TlPb (R-3m) | LDA | theoretical E_g: 0.00 eV
Ga2S2Te (I41md), Cd_Ga defect, 1/12 substitution | PBEsol | total spin magnetic moment of the cell: 0.979 μB | maximum local spin moment: 0.168 μB
Ru2RhPt (P3m1) | PBE | average DOS within approximately ±0.4 eV of the Fermi level: 1.192 states/eV per atom
(001)-oriented TaInS2Se2 surface (P21/c), slab thickness = 9.5 Å | PBEsol | nearest-neighbor distance averaged over all atoms: 2.436 Å | film thickness (nucleus to nucleus): 9.704 Å | smallest interatomic separation: 2.230 Å
Hf3As2S3 (P-62m), neutral As_S defect, supercell size: 24 atoms | PBE | average DOS within approximately ±0.4 eV of the Fermi level: 0.232 states/eV per atom
cobalt nickel silicide (CoNi2Si6) (C2/m), neutral Si_Co defect, supercell size: 36 atoms | r²SCAN | average outward displacement of the defect's nearest neighbors: 0.117 Å | maximum atomic displacement in the host lattice: 0.118 Å
(010)-oriented chalcostibite copper antimony disulfide surface (Pnma), slab thickness = 9.6 Å | PBE | CBM depth below vacuum: 4.31 eV; vs experiment: CuSbS2 (Pnma): electron affinity 3.43 eV (XPS)
cerium cobalt silicide (CeCo2Si2) (I4/mmm), (100)-oriented surface, slab thickness = 3.9 Å | r²SCAN | ionization potential: 4.11 eV